the dissociation of Ta(NH)F₃* into Ta(NH)F₂* and F* on N-terminated ε-TaN(10-11) was studied in rev-vdW-DF2 (remark: an earlier saddle may be higher), where its r(Ta···F) of the scissile bond in the transition structure equals 2.87 Å, its ν‡ (magnitude of the imaginary frequency, fixed slab) equals 107 cm-1, its total net Bader charge of the adsorbed species in the TS geometry equals -0.72 e and its zero-point energy correction to the forward activation energy equals -0.04 eV. the reaction TaF* + H* → Ta* + HF* on Al-terminated Al3Ta(110) was studied in rev-vdW-DF2 (remark: the saddle is only one stage's, and another may be higher; DFT didn't follow the whole path), where its r(Ta···F) of the scissile bond in the transition structure equals 3.70 Å, its TS F···H distance (bond formation) equals 0.95 Å, its ν‡ (magnitude of the imaginary frequency, fixed slab) equals 40 cm-1, its total net Bader charge of the adsorbed species in the TS geometry equals -0.49 e and its zero-point energy correction to the forward activation energy equals 0.06 eV.